Simulation summary

Formula, Space group, System, Theory, Remark, Result
Sc5BiSe4, "Immm, no. 71", "neutral vacant Sc site (site 3 of 3), 30-atom cell, from the pure elements", LDA, doubtful: it includes the strain energy of another functional's geometry, energy of formation 1.11 eV
Fe3Co3Pt2, "Fmmm, no. 69", -, HSE06, doubtful: it relaxed to a cell whose proportions differ from the given one's by over 8%, formation energy from the elements -0.43 eV atom⁻¹
Cd6S5Se, "C2, no. 5", "neutral vacant Cd site (site 2 of 3), 36-atom cell", WC, -, calculated max. energy gap near EF 0.992 eV; calculated E_LUMO − E_HOMO 0.000 eV
SrY2Sn9, P4/mmm, "neutral Sn vacancy (site 4 of 4), 24-atom cell, from the pure elements", BEEF-vdW, doubtful: it includes the strain energy of another functional's geometry, energy of formation 0.69 eV